First-principles data

With DFT-HSE06, we obtain for LiPbI3 (space group P21/m) a calculated least direct gap of 3.42 eV and a calculated band gap with spin-orbit coupling of 2.52 eV.
With DFT-HSE06, we obtain for Ca3(BO3)P (space group P63/mmc, no. 194) a calculated least direct gap of 3.31 eV.